DFT results

Se substituting for Cu at the Σ5 (210)[001] symmetric tilt grain boundary in fcc Cu, one Se atom per 0.14 nm² of boundary, pulled along its normal at 0 K with the lateral lattice held, 30-site bicrystal 3.6 Å across at its narrowest with boundaries 12 Å apart
functional: DFT-PBEsol
remark: not checked against measurements; the boundary with Se gave way in part first, so it may depend much on the loading steps; less sure, as a step didn't converge
relative difference in ideal tensile strength (segregated minus clean boundary): -54.2 %